When the band of the Si-N stretch of NH2 bonded to Hf and Si (mixed with the Si-N stretch of NH bonded to Hf and Si; symmetric Si-N stretch of N bonded to Hf and two Si; the higher in wavenumber of 2 such; 2 modes per cell) at the reacting site after the step N-H* + N-HfCl3* → (N)2HfCl2* + HCl (earlier: HfCl4 binds at N-H and loses Cl as HCl) on (0001)-oriented β-Si3N4 with 6.0 NH2 and 6.0 NH surface species per nm² (1.5 nm² cell) is calculated with r²SCAN+rVV10 (remark: not checked against measurements; the product may have lower forms), the infrared intensity I_⊥ (per cell, field perpendicular to the surface plane) is 41 km/mol.
When Mo grain-boundary diffusion in the (10-11)[1-210] symmetric tilt GB of HCP Ru is calculated with DFT (r2SCAN) (remark: this method missed its lab check), the energy of substitutional Mo relative to the lowest-energy Mo configuration there is 0.00 eV and the energy of the Mo_Ru–V_Ru pair relative to the most stable Mo state there is 1.98 eV.
We ran LAK on r²SCAN geometries on an O atom (bonded to 4 Ga; 3.93 Å from the defect) at an O vacancy (charge +2; the missing O was bonded to 3 Ga; nearest metals Ga at 2.1 Å, Ga at 2.1 Å, Ga at 2.2 Å, Ga at 3.1 Å and Ga at 3.1 Å) in amorphous Ga2O3 (a-Ga2O3) (remark: such values missed their lab check; a learned potential made the glass) and found that its ¹⁷O quadrupole coupling constant (C_Q) is 1.89 MHz.
When a surface Hf atom (bonded to 5 O and N, and to F of the adsorbate; 1.1 Å below the adsorbate-free surface's top heavy atom; Hf-O 2.08 to 2.32 Å, Hf-N 2.23 Å, Hf-adsorbate F 1.97 Å) beside reacted ClF3 (split into ClF (with no bond to the surface) and 2 × F (on Hf)) on aminated m-HfO2(001) with 3.8 bridging NH2/nm² and 3.8 bridging OH/nm² (coverage 0.95 per nm²) is calculated with PBEsol ΔSCF on r²SCAN+rVV10 geometries (remark: its lab check passed, but had no case like this; the surface is metastable, as it has a lower form; its calibration, in a metal, may not carry over; other products may be lower; less sure for a transition metal in a compound), the Hf 4f7/2 core ionization energy (relative to the vacuum level of the surface with no adsorbate, calibrated using one experimental peak) is 20.69 eV.
When iridium replacing zirconium in monoclinic zirconium(IV) oxide (No. 14) (charge -2, spin 1/2, about C1 symmetry, nucleus: Zr with 7 O at 2.05 to 2.22 Å, 3.58 Å from the atom with the most spin) is calculated with DD-PBE0 on HSE06 geometries (remark: hardly checked against measurements for such a metal; this charge is never the stable one; the isotropic part lacks core polarization), the anisotropic component (A∥ − A_iso)/2 of the ⁹¹Zr hyperfine tensor is -0.85 MHz.
When a Ga atom (bonded to 5 O; 3.46 Å from the defect) at interstitial H (charge +1; as a hydroxyl; nearest metals In at 2.6 Å, In at 2.7 Å, In at 2.7 Å, Ga at 2.8 Å and In at 3.0 Å) in a-InGaZnO (In:Ga:Zn = 3:2:1) is calculated with DFT (r2SCAN) (remark: not checked against measurements; a learned potential made the glass; without the cell's charged background, about 0.2 eV higher per unit of positive charge; with the core hole its sign may differ), the initial-state Ga 1s core-level binding energy shift relative to the Ga average in the defect-free film is -0.01 eV and the initial-state Ga 1s core-level binding energy shift relative to the same atom in the defect-free structure is 0.07 eV.
We ran HSE06 on r²SCAN geometries on an O atom (bonded to 3 In and 1 Zn; 2.88 Å from the defect) at an O vacancy (charge 0; the missing O was bonded to 3 In and 1 Ga; nearest metals Ga at 1.5 Å, In at 2.2 Å, In at 2.2 Å, In at 2.8 Å and In at 3.6 Å) in a-InGaZnO (In:Ga:Zn = 10:1:1) (remark: such values missed their lab check; a learned potential made the glass; the structure isn't a minimum in HSE06; includes a lasting rearrangement of the glass; the sign means little, as η is near 1) and found that its ¹⁷O quadrupole coupling constant (C_Q) is -3.23 MHz.
We ran DFT (r2SCAN) on vacancy-mediated cadmium diffusion in gold dialuminide (No. 225) (on Al's site, paired with a vacancy of Al) (remark: this method missed its lab check) and found that its E_a for diffusion at constant c_v is 0.99 eV.
When Al(CH3)2Cl adsorbed on Al/Sc-terminated Al3Sc(111) precovered with 8.6 Cl per nm² (1.16 nm² cell) is calculated with r²SCAN+rVV10//rev-vdW-DF2 (remark: the same calculation in rev-vdW-DF2 missed its lab check on clean surfaces; an adsorbed state may be short-lived; it binds differently on the clean surface), the shift in adsorption energy vs. the clean surface (positive if weaker) is 1.10 eV.
When manganese replacing titanium in rutile titanium(IV) oxide (No. 136) (charge -1, spin 2, about D2h symmetry) is calculated with PBEsol on HSE06 geometries, the total spin population on the Mn atoms is 3.44 electrons, the total spin population on the O atoms is 0.20 electrons and the total spin population on the Ti atoms is 0.36 electrons.
We ran DFT (r2SCAN) on an O atom (bonded to 4 In; 3.63 Å from the defect) at interstitial H (charge +1; as a hydroxyl; nearest metals Zn at 2.4 Å, In at 2.6 Å, Zn at 2.8 Å, In at 2.9 Å and In at 2.9 Å) in indium zinc oxide (amorphous, 2 In per 1 Zn) (remark: such values missed their lab check; a learned potential made the glass) and found that its ¹⁷O quadrupole coupling constant (C_Q) is -2.70 MHz and its quadrupolar asymmetry parameter η_Q is 0.79.
We ran rev-vdW-DF2 with spin-orbit coupling on 1L-SnS2 on polar 1L-In2Te3 (α-In2Se3 type) (2×2 on √3×√3 cells, rotated by 30°, the polar layer strained to fit, as the polar layer's dipole switches from away from SnS2 to toward it) (remark: not checked against measurements; rough, as the gap is nearly or fully closed) and found that its change in the mean on-site electrostatic potential of SnS2 referenced to that of the polar layer is 0.251 V.
We ran r²SCAN molecular dynamics on one impact of a neutral 25 eV Xe atom on Si(100)-2×1 fully covered by F-Si-Si-F dimers (incident along the normal, aimed at a point 0.1 Å from the highest Si atom, on a line that passes 0.59 Å from F 1.5 Å above the top and 0.10 Å from Si at the top, slab at 0 K, depths below the host's highest atom, negative above it) (remark: one trajectory, not a mean) and found that its depth of the projectile at t = 1.3 fs is -5.09 Å, its depth of the projectile at t = 11.6 fs is -4.47 Å, its depth of the projectile at t = 22.4 fs is -3.82 Å, its depth of the projectile at t = 33.6 fs is -3.17 Å, its depth of the projectile at t = 36.1 fs is -3.05 Å and its depth of the projectile at t = 46.2 fs is -2.56 Å.
When nickel replacing hafnium in hafnon (hafnium(IV) silicate) (charge 0, spin 1, about C1 symmetry, nucleus: O with 1 Si at 1.61 Å, 1 Ni at 2.02 Å and 1 Hf at 2.08 Å, 2.02 Å from the atom with the most spin) is calculated with PBEsol on HSE06 geometries, the ¹⁷O A_iso is -21.1 MHz, the ¹⁷O anisotropic hfi parameter (A∥ − a)/2 is -8.25 MHz, the C_Q(¹⁷O) is -2.58 MHz and the integrated spin magnetization in the atom's Voronoi volume is 0.088 electrons.
We ran r²SCAN ΔSCF on HSE06 geometries on an O atom (bonded to 3 Al at 1.79 to 1.86 Å; 2.5 Å from the defect's centre; 4.6 Å into the amorphous Al2O3 from the interface) at an O vacancy (charge 0; 3.3 Å into the amorphous Al2O3 from the interface) in a stack of all-amorphous Al2O3-on-In3GaZn2O8 stack (remark: atoms' shifts narrowly missed their lab check; one small model of the interface) and found that its ΔE_B(O 1s) relative to the same atom in the defect-free system is -0.24 eV.
When one impact of a neutral 50 eV Ar atom on MgO(100) surface without adsorbates (incident along the normal, aimed at a point 0.1 Å from the middle of the widest gap between the top atoms, on a line that passes 1.40 Å from O at the top and 1.45 Å from Mg at the top, slab at 0 K, at the moment of the greatest force on the projectile) is calculated with r²SCAN+rVV10 on r²SCAN geometries (remark: not checked against measurements; one trajectory, not a mean), the potential energy change ΔE_pot from the resting slab and far-off projectile is 18.77 eV.
When a perovskite (SrHfO3)_8 cell with Nd occupying 2 of the Sr positions and 1 more left vacant (lowest arrangement found, stress-free, space group Pm, pseudocubic axes a ≤ b ≤ c) is calculated with DFT-LDA (remark: not checked against measurements), the unit-cell edge length a is 4.002 Å, the cell parameter along the b axis is 4.021 Å, the lattice parameter c is 4.036 Å, the volume per formula unit is 64.94 Å3, the average bond angle at anions shared by neighboring octahedra is 154.0 ° and the maximum lattice angle deviation from 90° is 0.7 °.
We ran r²SCAN+rVV10//rev-vdW-DF2 on the reaction MoO2Br2* → MoO2Br* + Br* on Si-terminated Mo5Si3(110) (remark: this method puts whole depositions too far uphill) and found that its ΔE_r (each adsorbed species calculated separately) is -0.75 eV.
We ran LAK on r²SCAN geometries on a Zn atom (with a share of the trapped electrons; neighbours O at 1.94 and 1.97 Å; nearest metal Ga at 2.49 Å; 1.16 Å from the defect) at an O vacancy with one H 3.6 Å away (charge -1; as H on metal; the missing O was bonded to 1 Ga and 3 Zn; the metals nearest to the vacant site are Zn at 1.2 Å, Ga at 1.6 Å, Zn at 2.4 Å, Ga at 3.0 Å and Ga at 3.5 Å) in a-InGaZnO (In:Ga:Zn = 1:3:2) (remark: such values missed their lab check; a learned potential made the glass; metals trap two of the electrons, and in HSE06 such forms are almost never as stable as charge +1) and found that its QCC C_Q for Zn-67 is 43.2 MHz and its quadrupolar asymmetry parameter η_Q is 0.41.
We ran harmonic transition-state theory on optB88-vdW//rev-vdW-DF2 on the reaction MoCp(CO)2(NO)* → MoCp(CO)(NO)* + CO* on Mo(110) precovered with 6.8 O per nm² (1.75 nm² cell) (remark: the same calculation in rev-vdW-DF2 missed its lab check on clean surfaces' barriers; an adsorbed state may be short-lived; the barrier may be too high, as the path starts above the reactants' lowest state; may be too fast, as any rise to the separated fragments isn't counted) and found that its base-10 logarithm of the forward reaction rate constant in s⁻¹ at 200 °C is 3.7, its base-10 logarithm of the forward reaction rate constant in s⁻¹ at 300 °C is 5.4 and its base-10 logarithm of the forward reaction rate constant in s⁻¹ at 400 °C is 6.6.
We ran HSE06 on r²SCAN geometries on an O atom (bonded to 2 Ga and 1 Zn; 4.00 Å from the defect) at an O vacancy with one H 2.1 Å away (charge -1; as H on metal; the missing O was bonded to 1 Ga and 2 Zn; the metals nearest to the vacant site are Zn at 1.4 Å, Ga at 1.6 Å, Zn at 2.8 Å, Zn at 3.4 Å and Zn at 3.6 Å) in amorphous InGaZnO4 (a-InGaZnO4) (remark: such values missed their lab check; a learned potential made the glass; metals trap two of the electrons, and in HSE06 such forms are almost never as stable as charge +1; the sign means little, as η is near 1) and found that its ¹⁷O quadrupole coupling constant (C_Q) is -4.71 MHz.
When a Ga atom (bonded to 4 O; 2.90 Å from the defect) at an O vacancy holding one H (charge -1; as H on metal; the missing O was bonded to 1 In, 1 Ga and 2 Zn; nearest metals Zn at 1.9 Å, Zn at 2.0 Å, Ga at 2.0 Å, In at 2.2 Å and Zn at 2.8 Å) in a-InGaZnO (In:Ga:Zn = 1:3:6) is calculated with HSE06 on r²SCAN geometries (remark: such values missed their lab check; a learned potential made the glass; it may ionize in a larger cell; metals trap two of the electrons, and in HSE06 such forms are almost never as stable as charge +1), the ⁷¹Ga quadrupole coupling constant (C_Q) is 13.4 MHz.
When the surface reaction AlH(CH3)2(ads) → Al(CH3)2(ads) + H(ads) on Al/Co-terminated CoAl(110) with 17.6 Co adatoms per nm² (0.91 nm² cell) is calculated with optB88-vdW//rev-vdW-DF2 (remark: the same calculation in rev-vdW-DF2 missed its lab check on clean surfaces' barriers; no saddle, as the path falls straight to the products; a reactant or product has no intact minimum; further bonds break past the saddle), the maximum energy along the proposed reaction path, relative to the gas-phase reactant is -1.49 eV.
When a Ga atom (bonded to 4 O at 1.83 to 1.88 Å) (the highest in coupling of 3 such) in indium gallium oxide (amorphous, 1 In per 1 Ga) (defect-free, quenched sample 8) is calculated with HSE06 on r²SCAN geometries (remark: such values missed their lab check; a learned potential made the glass), the ⁷¹Ga quadrupole coupling constant (C_Q) is 31.8 MHz.
We ran r²SCAN+rVV10 on the Pt(111)/wz-AlN(0001)/Pt(111) heterostructure under short-circuit conditions (8 cation planes thick, fcc Pt strained to fit the film, abrupt single-domain model, with 1 N removed and 1 O added for each outermost cation at its top interface, polarized toward the top interface) (remark: not checked against measurements; an electrode reconstructed; an electrode reconstructed in the reference capacitor) and found that its change in conduction band offset at the top electrode relative to the stoichiometric interface is -2.74 eV.
We ran DFT (r2SCAN) on substitutional copper in cobalt metal (No. 225) (108-site supercell) and found that its local magnetic moment on Cu is 0.03 μ_B.
We ran ωB97X-D3(BJ) on the post-reaction complex of the ligand exchange TaH2(CH3O)3 + AlH3 → TaH3(CH3O)2 + AlH2(CH3O) in the gas phase (singlet) and found that its d(Ta–O) for the bond broken by the reaction is 2.17 Å, its tantalum-oxygen bond order from Mayer analysis for the bond that the reaction breaks is 0.42, its d(Al–H) for the bond broken by the reaction is 3.60 Å, its aluminum-hydrogen bond order from Mayer analysis for the bond that the reaction breaks is 0.00, its separation of the tantalum and hydrogen atoms between which the reaction forms a bond is 1.76 Å and its Ta–H Mayer BO (bond made in the reaction) is 1.00.
We ran rev-vdW-DF2 on an antiparallel bilayer of GaSe-type AlSe on HfSe2 midway between AbC AccA and AbC BaaB stacking (sites lettered from the bottom, anions in capitals, strained to a common lattice) (remark: not checked against measurements; sensitive to the choice of valence shells) and found that its energy relative to AbC AccA stacking is 20.25 meV per unit cell and its perpendicular distance between facing atomic planes of neighbouring layers is 3.275 Å.
We ran binary-encounter-Bethe (BEB) theory on G0W0 levels//ωB97X-D3(BJ) on gaseous WCl5(C2H4) (name: pentachloro(ethylene)tungsten) (remark: not checked against measurements) and found that its total electron-impact ionization cross section at the peak is 28.0 Å² and its electron energy at the ionization cross section maximum is 68 eV.
When a Ga atom (with a share of the trapped electrons; neighbours O at 1.90, 1.91 and 1.98 Å; nearest metal Ga at 2.70 Å; 3.89 Å from the defect) at interstitial H (charge -1; as a hydroxyl; nearest metals In at 2.6 Å, In at 2.6 Å, In at 2.7 Å, In at 2.7 Å and In at 3.1 Å) in amorphous In-Ga oxide (In:Ga = 3:1) is calculated with LAK ΔSCF on r²SCAN geometries (remark: not checked against measurements; a learned potential made the glass; metals trap two of the electrons, and in HSE06 such forms are almost never as stable as charge +1; includes a lasting rearrangement of the glass; without the cell's charged background, about 0.2 eV higher per unit of positive charge), the Ga 2p XPS binding energy shift vs. the mean over Ga atoms in the defect-free film is -0.40 eV.
We ran r²SCAN+rVV10 on NaCl-type AlN with 2.08% Li and 4.17% Hf substitution on the cation sublattice (stress-free, one quasi-random Al45Hf2LiN48 cell) and found that its effective number of nearest neighbors of N is 5.9 and its d_mean(N), bond length is 2.030 Å.
We ran DFT (r2SCAN) on C on O's site next to P on Si's site in α-quartz SiO2 (P3221) (net spin 2 μB at charge +1 and 1 μB at charge 0) (remark: such energies were too low in their lab check) and found that its E_em for electron capture at q = +1 (vertical, if radiative) is 2.90 eV, its vertical excitation energy from the defect level to the CBM, initial charge state 0 is 5.51 eV, its vertical emission energy for recombination of a valence band hole with the defect in charge state 0 is 1.10 eV and its E_opt (vertical), hole photoionization to the valence band from charge +1 is 3.70 eV.